Calculated properties

Task: estimate the DFT-LDA result for LaYSc2O6 [Cm].
Answer: min. Sc–1NN distance 1.977 Å and maximum first-shell Sc–neighbour separation r_max 2.237 Å

Task: estimate the DFT (PBEsol) result for ordered Sc0.6In0.4N [C2/m, #12].
Answer: min. Sc–1NN distance 2.201 Å and maximum first-shell Sc–neighbour separation r_max 2.294 Å

Task: estimate the DFT (PBEsol) result for YSc2AlN4 [Cm, #8].
Answer: min. Sc–1NN distance 2.168 Å and maximum first-shell Sc–neighbour separation r_max 2.459 Å

Q: What does DFT (PBEsol) give for YScTi2O7 [C2, #5]?
A: The min. Sc–1NN distance is 2.073 Å and the maximum first-shell Sc–neighbour separation r_max is 2.205 Å.

Q: What does DFT (PBEsol) give for ordered Sc0.25Ga0.25Al0.5N [Cm, #8]?
A: The min. Sc–1NN distance is 2.014 Å and the maximum first-shell Sc–neighbour separation r_max is 2.086 Å.